Simulation summary

Compound; Method; Remark; E_seg relative to the most stable bulk Cu site (negative = bound) [eV]
O diffusion along the Σ19 (331)[1-10] symmetric tilt grain boundary in fcc Cu; r²SCAN; this method missed its lab check; -1.04